First-principles data

ZrTa2TiSi4 [Pmmm, No. 47] was studied in PBE, where its volume equals 16.1 Å³ per atom.
Bi2TeSe [P3m1] (+2% biaxial strain in the (0001) plane) was studied in PBE+D3(BJ), where its volume equals 31.8 Å³ per atom.
ordered ZnS0.5Se0.5 [P3m1, No. 156] was studied in Stillinger-Weber (force field), where its volume equals 21.4 Å³ per atom.
Within PBE, Tb3NiSi2 [Pnma, No. 62] is found to have a volume of 22.1 Å³ per atom.
Within rev-vdW-DF2, CdSn2GeO4 [Cm, No. 8] is found to have a volume of 17.6 Å³ per atom.
RuCoNiSi6 [P3m1, No. 156] (at 10 GPa) was studied in PBE, where its volume equals 13.1 Å³ per atom.
Within PET-OMat-S (machine-learned potential), Pb2ZrTiO6 [I4mm] (+1% uniaxial strain along [100]) is found to have a volume of 14.1 Å³ per atom.
Zr3Ge3N8 [R3, No. 146] (-1% (0001) biaxial strain) was studied in PET-MAD-S 1.6 (machine-learned potential), where its volume equals 12.4 Å³ per atom.